DFT results

When the reaction Hf(OtBu)4 → Hf(OtBu)3* + OtBu* (Hf(OtBu)4 = tetrakis(tert-butoxo)hafnium) at a full inhibitor layer of butanethiol (bound by BuSH → C4H9S* + ½ H2; 6.1 per nm²), less one molecule per cell, on clean W(110) surface (1.48 nm² periodic slab, gas held at 10 Pa) is calculated with transition-state theory on rev-vdW-DF2//r²SCAN+rVV10 (remark: not checked against measurements; a surface atom is drawn up, over an unknown barrier; from a constrained structure, not a true saddle; the final products' energy is unknown; the reference layer relaxed to a lower form; with estimated vibrations), the common logarithm of the net per-site reaction rate in s⁻¹ at 150 °C, competition from other reactions ignored is -79.0, the common logarithm of the net per-site reaction rate in s⁻¹ at 250 °C, competition from other reactions ignored is -65.3 and the common logarithm of the net per-site reaction rate in s⁻¹ at 350 °C, competition from other reactions ignored is -55.9.